Hf2TcIr (Fm-3m) / r2SCAN / ΔEf -0.93 eV per atom
intermetallic Zr2GaAl5 (Immm) / r2SCAN / ΔEf -0.53 eV per atom
I2 O2 Sb1 Y1 (Cm) / r²SCAN+rVV10 / ΔEf -1.99 eV per atom
Li1 P5 Si2 (C2/m) / r²SCAN+rVV10 / ΔEf -0.25 eV per atom
half-Heusler ScPtSb (F-43m) / r2SCAN / ΔEf -1.30 eV per atom
alpha-lithium aluminium hydride / r²SCAN+rVV10 / ΔEf -0.20 eV per atom [experiment: formation enthalpy -116.3 kJ/mol (298.15 K)]
intermetallic Ca4PdCd3 (P4/mmm) / r2SCAN / ΔEf -0.43 eV per atom
HgZnO2 (mercury zinc oxide) (P-4m2) / optB86b-vdW / ΔEf -0.88 eV per atom
Li4MoO5 (lithium molybdenum oxide) (I4) / r²SCAN+rVV10 / ΔEf -2.30 eV per atom
LiMg4Sb3 (lithium magnesium antimonide) (P-31m) / r²SCAN+rVV10 / ΔEf -0.50 eV per atom
ThGa3 (Pm-3m) / r2SCAN / ΔEf -0.47 eV per atom
Yb2SnH2 (ytterbium tin hydride) (I4/mmm) / r2SCAN / ΔEf -0.80 eV per atom
AcHfO3 (Pm-3m) / r2SCAN / ΔEf -3.37 eV per atom
CaMgSi (F-43m) / r2SCAN / ΔEf -0.41 eV per atom
Ba3ZrO5 (barium zirconium oxide) (Immm) / r2SCAN / ΔEf -3.18 eV per atom
intermetallic Nb2Al (I4/mmm) / r2SCAN / ΔEf -0.21 eV per atom